Computed values

## ZrMnCoSn [F-43m, No. 216]
HISS results
lowest optical phonon frequency at Γ (imaginary shown as negative): 205.9 cm-1

## Mg8SeTe7 [Fmm2]
MACE-MPA-0 (machine-learned potential) results
lowest optical phonon frequency at Γ (imaginary shown as negative): 42.54 cm-1

## Hf4Mn2Fe3Co3 [R-3m, No. 166]
GGA-PBEsol results
lowest optical phonon frequency at Γ (imaginary shown as negative): 71.61 cm-1

## Ca3Ni2O5 [Cmmm, No. 65]
PET-OMat-S (machine-learned potential) results
lowest optical phonon frequency at Γ (imaginary shown as negative): -89.84 cm-1

## Ag7Cu [P4/mmm, No. 123]
EAM (force field) results
lowest optical phonon frequency at Γ (imaginary shown as negative): 43.33 cm-1

## Zr5Se4 [I4/m]
SevenNet-l3i5 (machine-learned potential) results
lowest optical phonon frequency at Γ (imaginary shown as negative): 76.00 cm-1

## AtIBr2 [Cmc21]
PET-MAD-S 1.6+D3(BJ) (machine-learned potential) results
remark: doubtful: it relaxed to a cell whose proportions differ from the given one's by over 8%
lowest optical phonon frequency at Γ (imaginary shown as negative): 10.77 cm-1

## Lu4FeCd3 [P4/mmm, No. 123]
PET-OMat-S (machine-learned potential) results
remark: doubtful: it relaxed to a cell whose proportions differ from the given one's by over 8%
lowest optical phonon frequency at Γ (imaginary shown as negative): 34.49 cm-1

## HgCdSeTe [P-4m2, No. 115]
PET-OMat-S (machine-learned potential) results
lowest optical phonon frequency at Γ (imaginary shown as negative): 23.41 cm-1

## La2MgN3 [Immm]
HSE results
lowest optical phonon frequency at Γ (imaginary shown as negative): -397.0 cm-1

## La3BiSe2 [P-3m1, No. 164]
PET-OMat-S (machine-learned potential) results
lowest optical phonon frequency at Γ (imaginary shown as negative): 69.14 cm-1

## copper aluminum oxide [I-42d, No. 122]
MACE-MPA-0 (machine-learned potential) results
lowest optical phonon frequency at Γ (imaginary shown as negative): 51.98 cm-1

## AgCuIn2S4 [I-42m, No. 121]
N12 results
lowest optical phonon frequency at Γ (imaginary shown as negative): 53.16 cm-1
photon energy at which the absorption coefficient reaches 10 μm⁻¹: 1.929 eV
reflectance at 589 nm: 24.73 %
589 nm refractive index: 2.822
absorption index k at 589 nm: 0.625
193 nm refractive index: 2.108

## MnCo7 [Im-3m]
GGA-PBEsol results
lowest optical phonon frequency at Γ (imaginary shown as negative): -64.83 cm-1

## MgPb4Se5 [R-3m, No. 166]
MACE-MPA-0 (machine-learned potential) results
lowest optical phonon frequency at Γ (imaginary shown as negative): 29.57 cm-1

## UB2C [R-3m, No. 166]
MACE-MPA-0 (machine-learned potential) results
lowest optical phonon frequency at Γ (imaginary shown as negative): 83.38 cm-1

## CuGe2SeTe2 [Imm2, No. 44]
PET-OMat-S (machine-learned potential) results
lowest optical phonon frequency at Γ (imaginary shown as negative): 43.26 cm-1

## Ag3VSSe3 [R3m, No. 160]
PET-OMat-S+D3(BJ) (machine-learned potential) results
lowest optical phonon frequency at Γ (imaginary shown as negative): 25.06 cm-1

## chromium titanium aluminum carbide [P63/mmc, No. 194]
GGA-PBEsol results
lowest optical phonon frequency at Γ (imaginary shown as negative): 75.95 cm-1

## IrRu7 [Fm-3m]
SevenNet-0 (machine-learned potential) results
lowest optical phonon frequency at Γ (imaginary shown as negative): -116.4 cm-1

## C2N2O3 [Pnma, No. 62]
rVV10 results
lowest optical phonon frequency at Γ (imaginary shown as negative): -189.4 cm-1

## CaLaAlSn [Amm2]
HSE results
lowest optical phonon frequency at Γ (imaginary shown as negative): 106.4 cm-1

## Y2ScAlO6 [R-3], +1.6% uniaxial strain along [0001], other dimensions held
SevenNet-l3i5 (machine-learned potential) results
lowest optical phonon frequency at Γ (imaginary shown as negative): 111.2 cm-1

## BaSrCa2Zn4Si4 [C2/m, No. 12]
PET-MAD-S 1.6 (machine-learned potential) results
lowest optical phonon frequency at Γ (imaginary shown as negative): 84.88 cm-1

## CO2 [P21/c]
r²SCAN results
lowest optical phonon frequency at Γ (imaginary shown as negative): -213.8 cm-1
one-third of the trace of the high-frequency dielectric tensor: 3.279
n_avg (long-wavelength limit, mean over directions): 1.811
measured: CO2 (cubic): refractive index 1.4 (at 589 nm, solid CO2)

## titanium dioxide [P63/mmc, No. 194], 4 GPa
GGA-PBEsol results
lowest optical phonon frequency at Γ (imaginary shown as negative): -104.1 cm-1
one-third of the trace of the high-frequency dielectric tensor: 3.180
n_avg (long-wavelength limit, mean over directions): 1.783
refractive index difference n_e − n_o: 0.007
measured: TiO2 (anatase, I41/amd) at ambient pressure: refractive index 2.6 (at 589 nm, single listed index); TiO2 (phase not stated) at ambient pressure: size of the birefringence 0.287 (single crystal); TiO2 (rutile, P42/mnm) at ambient pressure: electronic permittivity 7

## Cd4Ag4Bi3Sb [I4mm, No. 107]
r²SCAN results
lowest optical phonon frequency at Γ (imaginary shown as negative): 19.24 cm-1

## WNi3 [Pm-3n, No. 223]
HSE results
lowest optical phonon frequency at Γ (imaginary shown as negative): 112.5 cm-1

## C28H22O2S4 [P21/c, No. 14]
rVV10 results
lowest optical phonon frequency at Γ (imaginary shown as negative): 17.93 cm-1

## MnRhCoGe [F-43m, No. 216]
GGA-PBEsol results
lowest optical phonon frequency at Γ (imaginary shown as negative): 205.3 cm-1

## carbon disulfide [Cmce, No. 64], 1 GPa
DFT-LDA results
lowest optical phonon frequency at Γ (imaginary shown as negative): 61.06 cm-1

## HfWAg [P4/nmm, No. 129]
GGA-PBEsol results
lowest optical phonon frequency at Γ (imaginary shown as negative): 78.46 cm-1